formula & system & method & remark & ionization potential [eV] \\
\hline
PbSe & sheet, two layers, parallel, Pb over Se & rVV10 & doubtful & 6.3 \\